Relaxed structures from a DFT study of one He atom in amorphous MgSiO3

They can include metastable forms, forms that only their symmetry keeps from distorting, and reference structures, such as a clean host or a free molecule. Many lattices were held, and may come from another functional. Learned potentials proposed many of the starting structures, and made any amorphous part.

A cell of the film with one added He (1 He, 22 Mg, 66 O and 22 Si atoms), relaxed in r2SCAN+rVV10:
111
Lattice="11.0697 0.0498 -0.2402 0.0498 10.888 -0.0206 -0.242 -0.0206 10.9613" pbc="T T T"
O 9.855 8.635 -0.171
Mg 5.99 3.379 -0.105
O 4.429 4.714 0.042
O 6.875 1.647 0.14
O 4.888 10.727 0.193
Si 3.213 3.765 0.412
O 9.732 0.376 0.528
Si 8.938 9.895 0.496
O 1.811 0.028 0.696
Mg 8.641 2.126 0.787
Si 7.296 5.537 0.897
O 3.976 2.562 1.199
Mg 9.969 4.947 1.204
O 8.59 6.418 1.348
Mg 2.38 8.72 1.297
O 7.419 4.012 1.448
O 2.054 4.404 1.352
O 6.07 6.451 1.485
Mg 3.614 0.66 1.551
O 0.259 6.282 1.688
Mg 0.243 0.068 1.86
He 0.657 2.149 1.891
Mg 10.061 7.764 1.868
O 8.751 9.275 1.962
O 2.849 6.839 2.114
Mg 7.209 8.058 2.214
Si 1.667 5.725 2.252
O 0.593 8.988 2.381
O 3.404 9.877 2.5
O 8.233 1.466 2.62
O 5.758 0.081 2.804
O 10.128 3.833 2.801
Mg 4.696 6.608 2.942
O 5.465 8.406 2.913
Mg 4.416 2.97 3.237
Si 4.773 9.766 3.345
Si 6.888 1.085 3.418
Mg 8.083 3.412 3.392
O 3.041 1.603 3.547
O 6.2 2.489 3.746
O 1.31 5.115 3.745
O 0.806 0.132 3.805
O 4.613 4.784 3.861
O 8.226 7.854 3.911
Si 0.828 9.327 3.974
Si 0.121 4.048 4.233
O 8.121 5.133 4.249
Si 1.801 1.312 4.504
O 0.895 2.652 4.681
O 6.064 6.639 4.744
Si 7.696 6.581 4.694
O 2.058 8.642 4.738
O 10.655 8.861 4.653
O 7.41 0.322 4.856
O 4.598 9.984 4.926
Mg 8.794 9.496 4.977
O 8.644 2.658 5.326
Si 5.222 5.308 5.283
O 10.598 4.653 5.401
O 3.938 6.091 5.943
O 2.068 0.668 5.995
Si 8.357 1.243 5.965
Mg 8.66 4.447 6.071
Mg 0.878 7.676 6.068
Mg 3.058 9.667 6.09
O 9.614 0.247 6.196
O 6.112 4.508 6.337
O 8.291 6.674 6.271
Mg 5.861 10.406 6.288
O 7.354 9.121 6.434
O 4.777 1.257 6.955
Mg 0.819 4.23 6.999
O 1.532 6.136 7.023
Mg 0.363 0.332 7.194
O 2.857 3.977 7.235
Si 3.041 5.579 7.182
O 7.367 1.327 7.273
Si 7.563 7.776 7.252
O 1.447 9.14 7.344
Mg 2.98 1.944 7.449
O 4.31 9.024 7.526
O 6.192 7.034 7.749
O 0.929 2.275 7.8
Si 5.931 1.622 8.027
O 8.473 4.424 8.084
Mg 6.505 4.751 8.258
Si 4.784 7.687 8.304
O 3.839 6.321 8.448
O 8.455 8.026 8.556
O 5.792 2.991 8.85
Si 1.09 8.886 8.911
O 5.788 0.277 9.002
O -0.071 4.205 9.003
O -0.017 7.71 8.962
O 2.575 0.585 9.165
O 0.3 10.333 9.226
Si 0.862 2.899 9.305
Si 9.456 4.531 9.341
Si 9.657 7.604 9.513
Mg 3.914 9.912 9.504
O 4.949 8.138 9.837
O 2.268 3.355 9.947
O 9.56 6.057 9.933
Si 1.269 0.422 10.123
O 2.217 8.748 10.055
O 0.318 1.759 10.288
O 6.627 5.354 10.266
Si 6.049 0.218 10.634
O 9.281 3.642 10.678
Mg 4.854 6.418 10.69
O 7.242 9.943 10.773

A cell of the film with one added He (1 He, 22 Mg, 66 O and 22 Si atoms), relaxed in r2SCAN+rVV10:
111
Lattice="11.0697 0.0498 -0.2402 0.0498 10.888 -0.0206 -0.242 -0.0206 10.9613" pbc="T T T"
O 9.855 8.647 -0.19
Mg 6.007 3.385 -0.131
O 4.45 4.72 0.022
O 6.893 1.657 0.115
O 4.895 10.745 0.168
Si 3.23 3.772 0.382
O 9.748 0.384 0.515
Si 8.948 9.907 0.488
O 1.819 0.061 0.698
Mg 8.663 2.142 0.755
Si 7.313 5.543 0.867
O 3.988 2.57 1.173
Mg 9.989 4.947 1.178
O 2.064 4.412 1.311
O 8.608 6.421 1.319
Mg 2.391 8.726 1.279
O 7.432 4.02 1.422
Mg 3.623 0.67 1.538
O 6.089 6.462 1.454
O 0.272 6.29 1.657
Mg 0.25 0.086 1.851
Mg 10.075 7.768 1.852
O 8.768 9.285 1.954
O 2.864 6.843 2.085
Si 1.681 5.73 2.218
Mg 7.225 8.061 2.189
O 0.609 8.996 2.365
O 3.421 9.878 2.477
O 8.249 1.478 2.578
O 5.774 0.082 2.761
O 10.158 3.809 2.758
Mg 4.711 6.611 2.911
O 5.485 8.409 2.902
Mg 4.432 2.974 3.209
Si 4.791 9.772 3.321
Si 6.906 1.085 3.369
Mg 8.095 3.411 3.36
O 3.059 1.605 3.521
O 6.214 2.482 3.718
O 1.325 5.115 3.708
O 0.817 0.145 3.785
O 4.626 4.788 3.83
O 8.252 7.838 3.877
Si 0.845 9.34 3.956
Si 0.142 4.045 4.196
O 8.138 5.126 4.225
Si 1.819 1.321 4.481
O 10.671 8.873 4.633
O 0.918 2.66 4.659
O 6.081 6.635 4.718
Si 7.713 6.575 4.668
O 2.076 8.671 4.732
O 7.446 0.308 4.79
Mg 8.804 9.491 4.931
O 4.622 10.011 4.9
O 8.655 2.656 5.295
Si 5.227 5.312 5.255
O 10.612 4.652 5.361
Si 8.362 1.235 5.917
O 3.942 6.101 5.907
O 2.076 0.686 5.975
Mg 8.682 4.442 6.04
Mg 0.894 7.715 6.066
Mg 3.082 9.706 6.074
O 9.62 0.252 6.181
O 8.301 6.674 6.247
O 6.104 4.506 6.314
Mg 5.897 10.441 6.25
O 7.363 9.122 6.383
O 4.74 1.255 6.954
Mg 0.821 4.251 6.976
O 1.538 6.159 6.997
Mg 0.371 0.344 7.178
O 7.307 1.292 7.174
O 2.852 3.995 7.203
Si 3.046 5.596 7.151
Si 7.573 7.788 7.217
O 1.452 9.184 7.339
Mg 2.968 1.969 7.438
O 4.313 9.035 7.507
O 6.204 7.049 7.724
O 0.922 2.287 7.793
Si 5.916 1.619 7.998
O 8.488 4.418 8.049
Mg 6.518 4.753 8.226
Si 4.793 7.699 8.279
O 3.85 6.33 8.416
O 8.469 8.064 8.515
O 5.814 2.991 8.821
O -0.007 7.741 8.946
Si 1.095 8.922 8.907
O 5.809 0.279 8.982
He 9.071 1.17 8.996
O -0.055 4.233 8.986
O 2.582 0.609 9.16
O 0.305 10.367 9.233
Si 0.875 2.926 9.293
Si 9.463 4.551 9.309
Si 9.66 7.63 9.483
Mg 3.922 9.926 9.482
O 4.957 8.146 9.814
O 2.297 3.375 9.906
O 9.553 6.08 9.886
O 2.224 8.775 10.049
Si 1.28 0.456 10.125
O 6.643 5.359 10.235
O 0.344 1.802 10.305
Si 6.059 0.229 10.616
O 9.286 3.663 10.645
Mg 4.87 6.423 10.659
O 7.25 9.953 10.771

A cell of the film with one added He (1 He, 22 Mg, 66 O and 22 Si atoms), relaxed in r2SCAN+rVV10:
111
Lattice="11.0697 0.0498 -0.2402 0.0498 10.888 -0.0206 -0.242 -0.0206 10.9613" pbc="T T T"
O 9.841 8.64 -0.178
O 7.46 9.949 -0.17
Mg 5.941 3.354 -0.064
O 4.414 4.762 0.065
O 6.86 1.631 0.156
O 4.864 10.709 0.226
Si 3.22 3.794 0.448
O 9.703 0.376 0.524
Si 8.918 9.889 0.504
O 1.8 0.06 0.725
Mg 8.621 2.134 0.793
Si 7.319 5.508 0.911
O 4.033 2.574 1.165
Mg 10.018 4.931 1.201
Mg 2.382 8.741 1.28
O 8.627 6.372 1.356
O 7.408 3.984 1.471
O 2.106 4.381 1.476
O 6.11 6.448 1.505
Mg 3.617 0.666 1.578
O 0.301 6.294 1.573
Mg 10.087 7.757 1.812
Mg 0.214 0.096 1.854
O 8.755 9.251 1.966
O 2.871 6.872 2.095
Si 1.68 5.776 2.243
Mg 7.229 8.036 2.257
O 0.589 9.006 2.379
O 3.424 9.85 2.487
O 8.255 1.447 2.635
O 5.785 0.056 2.787
O 10.17 3.817 2.791
Mg 4.707 6.603 2.942
O 5.489 8.392 2.958
Mg 4.455 2.964 3.212
Si 4.784 9.76 3.346
Si 6.9 1.06 3.418
Mg 8.1 3.382 3.41
O 3.165 1.513 3.503
O 6.218 2.467 3.747
O 0.826 0.182 3.774
O 1.23 5.299 3.759
O 4.605 4.772 3.854
O 8.262 7.807 3.934
Si 0.832 9.372 3.964
Si 0.181 4.08 4.2
O 8.16 5.092 4.287
Si 1.885 1.334 4.436
O 1.137 2.768 4.458
Si 7.719 6.54 4.718
O 6.088 6.593 4.747
O 2.061 8.704 4.743
O 10.662 8.926 4.658
O 7.393 0.277 4.852
O 4.595 10.01 4.921
Mg 8.779 9.467 4.996
Si 5.206 5.29 5.283
O 8.576 2.598 5.377
O 10.626 4.52 5.408
He 10.788 1.957 5.64
O 3.921 6.1 5.912
O 2.05 0.734 5.962
Si 8.291 1.178 6.005
Mg 8.678 4.387 6.088
Mg 0.885 7.743 6.062
Mg 3.058 9.735 6.093
O 9.528 0.17 6.284
O 8.29 6.643 6.304
Mg 5.843 10.389 6.306
O 6.056 4.477 6.356
O 7.31 9.079 6.407
O 4.7 1.235 6.988
O 1.508 6.18 6.995
Mg 0.804 4.286 7.065
Mg 0.327 0.328 7.203
O 2.823 4.017 7.248
Si 3.019 5.617 7.159
O 7.266 1.244 7.282
Si 7.539 7.759 7.255
O 1.432 9.209 7.353
Mg 2.935 1.982 7.451
O 4.306 9.039 7.519
O 6.172 7.021 7.766
O 0.924 2.292 7.853
Si 5.855 1.591 8.058
O 8.447 4.38 8.087
Mg 6.477 4.715 8.269
Si 4.766 7.7 8.305
O 3.799 6.356 8.426
O 8.432 8.071 8.545
O 5.747 2.966 8.876
O -0.033 7.749 8.945
Si 1.072 8.929 8.919
O 5.722 0.254 9.04
O -0.092 4.228 9.018
O 2.566 0.622 9.198
Si 0.844 2.927 9.349
Si 9.424 4.542 9.342
O 0.284 10.372 9.253
Si 9.638 7.63 9.489
Mg 3.907 9.939 9.506
O 4.932 8.148 9.838
O 9.518 6.08 9.884
O 2.232 3.417 10
O 2.202 8.781 10.057
Si 1.26 0.455 10.152
O 0.305 1.791 10.343
O 6.633 5.332 10.282
Si 6.022 0.201 10.668
O 9.265 3.661 10.684
Mg 4.894 6.443 10.716
